r2SCAN run on ScNiPt₃Au [R3m] finished: Debye temperature from elastic wave velocities = 299.2 K
PBEsol run on Sc₂PdCuAl₄ [Amm2] finished: Debye temperature from elastic wave velocities = 491.6 K
PBEsol run on LaNiCu₂ [R3m] finished: Debye temperature from elastic wave velocities = 259.1 K
PET-OMat-S (machine-learned potential) run on Ti6FeCo3Zn2 [I4mm] finished: Debye temperature from elastic wave velocities = 379.5 K
PET-OMAD-S (machine-learned potential) run on Cu₁₀AlZn₃Ga₂ [Amm2] finished: Debye temperature from elastic wave velocities = 356.2 K
PBEsol run on PdAuAg₄ [C2/m] finished: Debye temperature from elastic wave velocities = 237.4 K
PET-OMat-S (machine-learned potential) run on Ru3Cu2Al5 [P2/m] finished: Debye temperature from elastic wave velocities = 500.8 K
PBEsol run on ZrIrAs [P-6m2] finished: Debye temperature from elastic wave velocities = 349.8 K
r2SCAN run on CsSrTeF [P4/nmm] finished: Debye temperature from elastic wave velocities = 123.5 K
MACE-MPA-0 (machine-learned potential) run on Ni₄Au₃In₂ [C2/m] finished: Debye temperature from elastic wave velocities = 182.2 K
MACE-MPA-0 (machine-learned potential) run on Ag₈Ga₃ [C2/m] finished: Debye temperature from elastic wave velocities = 155.6 K
PBEsol run on Ag₂Te₂Se [C2/m] finished: Debye temperature from elastic wave velocities = 109.0 K
MACE-MPA-0 (machine-learned potential) run on Ti₄Mn₄VFe₃Al₄ [P-43m] finished: Debye temperature from elastic wave velocities = 538.8 K
PBEsol run on Ca₂MgO₃ [P-3m1] finished: Debye temperature from elastic wave velocities = 691.9 K
r2SCAN run on Cs₂AuAs [Cmcm] finished: Debye temperature from elastic wave velocities = 98.63 K
PBEsol run on ordered Zr₀.₅Ti₀.₅AsTe [Imm2] finished: Debye temperature from elastic wave velocities = 370.8 K
MACE-MPA-0 (machine-learned potential) run on SrPbAl₂O₆ [Fm-3m] finished: Debye temperature from elastic wave velocities = 473.6 K
PBEsol run on MoRu₂Si [P4/mmm] finished: Debye temperature from elastic wave velocities = 533.4 K
PBEsol run on Hf₂Mo₂C₃ [C2/m] finished: Debye temperature from elastic wave velocities = 499.7 K
PBEsol run on CoPTe [Pmn2₁] finished: Debye temperature from elastic wave velocities = 452.7 K
PBEsol run on Cs₂AgPbBr₆ [I4/m] finished: Debye temperature from elastic wave velocities = 147.0 K
r2SCAN run on ScAl3N4 [P-43m] finished: Debye temperature from elastic wave velocities = 764.9 K
PBEsol run on NaSr2Pb2B3N6 [Fmmm] finished: Debye temperature from elastic wave velocities = 359.6 K
PBEsol run on LaSc₂Ni [P4/mmm] finished: Debye temperature from elastic wave velocities = 278.9 K